DFT results

Formula; Space group; Case; Functional; Remark; Result
CuAsSe2; Pnma, orthorhombic; Mn_Cu, 6.25% Mn substitution; B3PW91; doubtful; calculated largest energy gap near the Fermi level 0.417 eV
Mn3Sb; -; (111) film, about 9 Å thick, with Fe for the outermost Mn; rMS-RPBEl; -; magnetic moment per atom 1.69 Bohr magnetons per atom
Au2AgSn; P4/mmm, tetragonal; -; r2SCAN; -; "a 3.655 Å; lattice constant c 5.778 Å"
ScTl2BiS4; P2/m, monoclinic; Se_S (6-fold site), site fraction 1/16; PBEsol; -; substitution energy 0.21 eV